DFT results

crystal; space group; system; method; remark; principal component of A(¹⁷O) with the smallest absolute value [MHz]; intermediate-magnitude principal value of the ¹⁷O hyperfine tensor [MHz]; ¹⁷O HFC principal value A_ii (greatest in magnitude) [MHz]; A_iso^core(¹⁷O) [MHz]
alpha-aluminium oxide; -; In at the Al position (InAl), charge -1, spin 1/2, about C3 symmetry, nucleus: O with 3 Al at 1.82 to 1.93 Å and 1 In at 2.34 Å, 2.34 Å from the atom with the most spin, mean of 3 alike; DFT-HSE06; this charge is never the stable one; -28.9; -28.9; -38.4; 1.91
alpha-quartz silicon(IV) oxide; P3221; pair made of Zr at the Si position and the O self-interstitial (Zr_Si–O_i), charge +2, spin 1, about C1 symmetry, nucleus: O with 1 O at 1.22 Å, part of the defect and with the most spin; DFT-HSE06; -; 72.7; -87.4; -103; 91.1
monoclinic ZrO2; P21/c; Cu on Zr's site, charge -2, spin 1/2, about C1 symmetry, nucleus: O with 1 Cu at 1.94 Å and 2 Zr at 2.01 to 2.11 Å, 1.94 Å from the atom with the most spin; DFT-HSE06; -; -33.5; -34.0; -67.7; 8.65
monoclinic hafnium dioxide; P21/c; pair made of Mg at the Hf position and a H interstitial (Mg_Hf–H_i), charge 0, spin 1/2, about C1 symmetry, nucleus: O with 3 Hf at 2.08 to 2.15 Å and 1 O at 2.34 Å, 2.34 Å from the atom with the most spin; DFT-HSE06; this charge is never the stable one; -1.31; -2.13; -119; 33.2